Simulation summary

| compound | symmetry | functional | result |
|---|---|---|---|
| Tutton salt Tl2Ni(SeO4)2·6H2O | - | r2SCAN+U | formation energy -1.07 eV atom⁻¹ |
| Na2Sb5O3(SCN)2F9 | P-1 | r2SCAN+rVV10 | d_NN(C–N) 1.18 angstrom; d_NN(C–S) 1.61 angstrom; d_NN(Sb–F) 1.96 angstrom; d_NN(Sb–O) 1.98 angstrom; d_NN(Na–F) 2.22 angstrom |
| KNaGdTaO5 | P4/nmm | r2SCAN shifted to the HSE06 gap | n_∞ 1.84; ion-clamped dielectric constant 3.37; 589 nm refractive index 1.86; long-wavelength refractive-index anisotropy 0.009; 589 nm birefringence 0.011; Abbe number 44 |
| PbBeSiO4 | Cm | r2SCAN | principal EFG component V_zz at the Si site 0.90 ×10²¹ V/m²; EFG asymmetry (Si) 0.54 |
| Sr2PdAg2 | C2/m | r2SCAN | principal EFG component V_zz at the Pd site 4.45 ×10²¹ V/m²; EFG asymmetry (Pd) 0.80; magnitude of C_Q(Pd) 71.0 MHz; max. NQR freq. (Pd) 19.4 MHz |
| La2NiAu | Pmc21 | r2SCAN | density of electronic states at ε_F 0.93 per eV per atom |
| Ac3V2N6 | I4/mmm | r2SCAN | optical absorption per unit volume of a small spherical particle in water between 400 and 700 nm 11 μm²/μm³; optical absorption per unit volume of a small spherical particle in water between 700 and 1350 nm 3.3 μm²/μm³ |
| YTiO3Br | C2/m | r2SCAN + spin-orbit coupling | valence-band spin splitting 0.00 meV; spin-splitting parameter α of the valence band 0.00 eV Å; spin splitting of the conduction band 0.00 meV; conduction-band spin-splitting constant α 0.00 eV Å |